Mg$_{2}$S$_{2}$TeZn (space group Cmc2$_{1}$) by DFT (r2SCAN) → ε$_{s}$ 8
BaO$_{3}$Zr (space group I4/mcm), +4.5% shear deformation between [110] and [001] by DFT-PBEsol → ε$_{s}$ 53 [lab value: unstrained BaO3Zr (perovskite, Pm-3m): static permittivity = 43 (298 K)]
ordered Al$_{0.5}$In$_{0.5}$N (space group P$\bar{4}$m2) by PBEsol+D4 (remark: doubtful) → ε$_{s}$ 11
Cd4ZnSeTe4 (space group I-4m2) by DFT-PBEsol (remark: doubtful) → ε$_{s}$ 12